Computed values

With r2SCAN ΔSCF on r2SCAN+rVV10 geometries, we obtain for a C atom (in C6H16HfN2O; bonded to 2 H, N and C; one of 2 alike) of the adsorbed product of the step O-Hf(NEtMe)3* + O → O-HfO(NEtMe)2* + NEtMe (earlier: Hf(NEtMe)4 binds at O-H and loses NEtMe as HNEtMe) on α-cristobalite SiO2(101) with 4.9 single silanols per nm² (coverage 0.61 per nm²) (remark: not checked against measurements; the product may have lower forms) a core-level C 1s binding-energy shift (relative to C bonded to 2 H, N and C in gaseous Hf(NEtMe)4) of 0.59 eV, an initial-state part of the C 1s shift (relative to C bonded to 2 H, N and C in gaseous Hf(NEtMe)4) of 1.24 eV and a final-state (screening) part of the C 1s shift (relative to C bonded to 2 H, N and C in gaseous Hf(NEtMe)4) of -0.65 eV. With r2SCAN ΔSCF on r2SCAN+rVV10 geometries, we obtain for a C atom (in C11H20O2; bonded to 3 H and C; one of 6 alike) of reacted 2,2,6,6-tetramethyl-3,5-heptanedione (enol) (inserted into a surface Si-N bond) on NH2/NH-terminated a-Si3N4 (4.3 NH2 nm⁻², 4.3 NH nm⁻²) (θ = 0.43 nm⁻²) (remark: not checked against measurements; one small patch, and a learned potential made the glass; the surface is metastable, as it has a lower form; other products may be lower) a core-level C 1s binding-energy shift (relative to C bonded to 3 H and C in gaseous Hthd, a mean over 6 such atoms) of -1.75 eV, an initial-state part of the C 1s shift (relative to C bonded to 3 H and C in gaseous Hthd, a mean over 6 such atoms) of -0.60 eV and a final-state (screening) part of the C 1s shift (relative to C bonded to 3 H and C in gaseous Hthd, a mean over 6 such atoms) of -1.15 eV. With PBEsol ΔSCF on r2SCAN+rVV10 geometries, we obtain for a C atom (in C6H19HfN3; bonded to 3 H and N; C-N 1.46 Å; one of 4 alike) of reacted Hf(NMe2)4 (split into C6H19HfN3 (with H from the slab, on Hf and O) and C2H7N (with H from the slab, with no bond to the surface)) on (-111)-oriented monoclinic HfO2 with a hydroxylated surface holding 2.3 terminal OH, 2.3 bridged OH and 2.3 H2O per square nanometre (θ = 0.76 nm⁻²) (remark: not checked against measurements; other products may be lower) a core-level C 1s binding-energy shift (relative to C bonded to 3 H and N in gaseous Hf(NMe2)4, a mean over 8 such atoms) of -1.04 eV. With RPBE ΔSCF on r2SCAN+rVV10 geometries, we obtain for a C atom (bonded to H and 2 C, and to Ni of the surface; one of 2 alike) of intact adsorbed aniline on clean NiSi(010) slab (Miller indices referred to the Pnma cell with b shortest) (θ = 0.89 nm⁻²) (remark: not checked against measurements; the thin slab distorts; the surface is metastable, as it has a lower form) a core-level C 1s binding-energy shift (relative to C bonded to H and 2 C in gaseous aniline, a mean over 2 such atoms, after adding the adsorbate-free surface's work function) of -0.82 eV. With r2SCAN ΔSCF, we obtain for a Sc–B defect pair (Sc(Si)–B(Si)) in 4H-SiC [P6_3mc, no. 186] (4H polytype, charge 0, on the Si site with 4 C at 1.88 to 1.89 Å, atom: C with 1 B at 1.61 Å, 1 C at 1.84 Å, 2 Si at 1.99 to 2.00 Å and 1 Sc at 2.34 Å, 1.6 Å from the defect) (remark: such values missed their lab check) a core-level C 1s binding-energy shift (relative to the same site in the perfect crystal) of 1.28 eV, a core-level C 1s binding-energy shift (relative to the mean over C's sites in the perfect crystal) of 1.25 eV, an initial-state part of the C 1s shift (relative to the same site in the perfect crystal) of 1.75 eV and a final-state (screening) part of the C 1s shift (relative to the same site in the perfect crystal) of -0.47 eV. With r2SCAN ΔSCF on r2SCAN+rVV10 geometries, we obtain for a C atom (in C5H7O2; bonded to 3 H and C; one of 2 alike) of reacted acetylacetone (enol) (split into C5H7O2 (on Al) and H (on O)) on hydroxylated α-Al2O3(1-102) substrate with 4.1 × 10¹⁴ terminal and 4.1 × 10¹⁴ bridging OH groups per cm² (θ = 0.82 nm⁻²) (remark: not checked against measurements; other products may be lower) a core-level C 1s binding-energy shift (relative to C bonded to 3 H and C in gaseous Hacac, a mean over 2 such atoms) of -0.86 eV, an initial-state part of the C 1s shift (relative to C bonded to 3 H and C in gaseous Hacac, a mean over 2 such atoms) of 0.08 eV and a final-state (screening) part of the C 1s shift (relative to C bonded to 3 H and C in gaseous Hacac, a mean over 2 such atoms) of -0.94 eV. Calculations on a C atom (bonded to 3 F and C; one of 2 alike) of intact adsorbed hexafluoroacetylacetone (enol) on clean Ge(100)-p(2×2) with buckled dimers (θ = 0.78 nm⁻²) with PBEsol ΔSCF on r2SCAN+rVV10 geometries (remark: not checked against measurements; less sure, as electrons probably drifted into a level that the hole pulls down) yield a core-level C 1s binding-energy shift (relative to C bonded to 3 F and C in gaseous Hhfac, a mean over 2 such atoms) of -2.43 eV. With r2SCAN ΔSCF on r2SCAN+rVV10 geometries, we obtain for a C atom (bonded to H, C and N; one of 2 alike) of intact adsorbed pyridine on bare Si(111), with adatoms and rest atoms (2×2) (coverage 0.65 per nm²) (remark: not checked against measurements; the real surface's full reconstruction is left out; less sure, as electrons probably drifted into a level that the hole pulls down) a core-level C 1s binding-energy shift (relative to C bonded to H, N and C in gaseous pyridine) of -1.69 eV and a final-state (screening) part of the C 1s shift (relative to C bonded to H, N and C in gaseous pyridine) of -2.23 eV. With r2SCAN ΔSCF on r2SCAN+rVV10 geometries, we obtain for a C atom (in C7H9Ru; bonded to 3 C and Ru) of the adsorbed product of the step Ru(EtCp)2 → Ru(EtCp)* + EtCp* on bare Ru(0001) (coverage 0.99 per nm²) (remark: not checked against measurements; the product may have lower forms) a core-level C 1s binding-energy shift (relative to C bonded to 3 C and Ru in gaseous Ru(EtCp)2, after adding the adsorbate-free surface's work function) of -0.34 eV, an initial-state part of the C 1s shift (relative to C bonded to 3 C and Ru in gaseous Ru(EtCp)2, after adding the adsorbate-free surface's work function) of 1.77 eV and a final-state (screening) part of the C 1s shift (relative to C bonded to 3 C and Ru in gaseous Ru(EtCp)2, after adding the adsorbate-free surface's work function) of -2.11 eV. With r2SCAN ΔSCF on r2SCAN+rVV10 geometries, we obtain for a C atom (bonded to 2 C, and to 3 Cu of the surface; one of 2 alike) of intact adsorbed 3-hexyne on clean Cu(111) (θ = 0.67 nm⁻²) (remark: not checked against measurements) a core-level C 1s binding-energy shift (relative to C bonded to 2 C in gaseous hexyne, after adding the adsorbate-free surface's work function) of -1.31 eV, an initial-state part of the C 1s shift (relative to C bonded to 2 C in gaseous hexyne, after adding the adsorbate-free surface's work function) of 2.29 eV and a final-state (screening) part of the C 1s shift (relative to C bonded to 2 C in gaseous hexyne, after adding the adsorbate-free surface's work function) of -3.60 eV. Calculations on a C atom (bonded to 3 F and C; one of 2 alike) of intact adsorbed hexafluoroacetylacetone (enol) on clean m-ZrO2(-111) (θ = 0.75 nm⁻²) with r2SCAN ΔSCF on r2SCAN+rVV10 geometries (remark: not checked against measurements; at best metastable, as a reacted form is lower) yield a core-level C 1s binding-energy shift (relative to C bonded to 3 F and C in gaseous Hhfac, a mean over 2 such atoms) of -1.65 eV, an initial-state part of the C 1s shift (relative to C bonded to 3 F and C in gaseous Hhfac, a mean over 2 such atoms) of -0.50 eV and a final-state (screening) part of the C 1s shift (relative to C bonded to 3 F and C in gaseous Hhfac, a mean over 2 such atoms) of -1.15 eV. With r2SCAN ΔSCF on r2SCAN+rVV10 geometries, we obtain for a C atom (bonded to 3 H and N; one of 6 alike) of intact adsorbed HfCp(NMe2)3 on clean (001)-oriented C54 TiSi2 surface (θ = 0.64 nm⁻²) (remark: not checked against measurements; the thin slab distorts; the surface is metastable, as it has a lower form; partly dissociated, with a bond stretched by over 18%; at best metastable, as a reacted form is lower) a core-level C 1s binding-energy shift (relative to C bonded to 3 H and N in gaseous HfCp(NMe2)3, after adding the adsorbate-free surface's work function) of -1.29 eV, an initial-state part of the C 1s shift (relative to C bonded to 3 H and N in gaseous HfCp(NMe2)3, after adding the adsorbate-free surface's work function) of 0.75 eV and a final-state (screening) part of the C 1s shift (relative to C bonded to 3 H and N in gaseous HfCp(NMe2)3, after adding the adsorbate-free surface's work function) of -2.04 eV. With HSE06 ΔSCF on r2SCAN+rVV10 geometries, we obtain for a C atom (in C2H6Ga; bonded to 3 H and Ga; C-Ga 1.94 Å) of reacted GaMe3 (split into C2H6Ga (on O) and CH3 (on Ga)) on bare β-Ga2O3(010) (coverage 0.73 per nm²) (remark: not checked against measurements; the surface is metastable, as it has a lower form; other products may be lower) a core-level C 1s binding-energy shift (relative to C bonded to 3 H and Ga in gaseous GaMe3) of -0.26 eV. With PBEsol ΔSCF on r2SCAN+rVV10 geometries, we obtain for a C atom (bonded to H and 2 C, and to 2 W of the surface) of intact adsorbed Mo(C6H6)2 on bare W(110) (coverage 0.88 per nm²) (remark: not checked against measurements; partly dissociated, with a bond stretched by over 18%) a core-level C 1s binding-energy shift (relative to C bonded to H, 2 C and Mo in gaseous Mo(C6H6)2, after adding the adsorbate-free surface's work function) of -0.59 eV. Calculations on a C atom (bonded to N and 3 C) of intact adsorbed tBuNH2 on clean Ir(111) (θ = 0.98 nm⁻²) with RPBE ΔSCF on r2SCAN+rVV10 geometries (remark: not checked against measurements) yield a core-level C 1s binding-energy shift (relative to C bonded to N and 3 C in gaseous tBuNH2, after adding the adsorbate-free surface's work function) of 0.05 eV. With PBEsol ΔSCF on HSE06 geometries, we obtain for a C atom (bonded to 1 C at 1.51 Å and 3 Si at 1.94 to 1.98 Å; 1.6 Å from the defect's centre; 6.3 Å into the 4H-SiC from the interface at the Si face (0001) of 4H-SiC) at a Si vacancy (charge +2; 5.8 Å into the 4H-SiC from the interface at the Si face (0001) of 4H-SiC) in a stack of SiO2/4H-SiC stack with (0001) and (000-1) interfaces (remark: atoms' shifts narrowly missed their lab check; one small model of the interface; atoms move off their sites) a core-level C 1s binding-energy shift (relative to the mean line inside the 4H-SiC without the defect) of 1.64 eV, an initial-state part of the C 1s shift (relative to the mean line inside the 4H-SiC without the defect) of 1.82 eV and a final-state (screening) part of the C 1s shift (relative to the mean line inside the 4H-SiC without the defect) of -0.18 eV.